crystal, space group, method, average volume per atom [A^3/atom]
SrHfIrAl, F-43m, DFT (PBEsol), 18.8
LiYS2, I4_1/amd, DFT (LDA), 19.2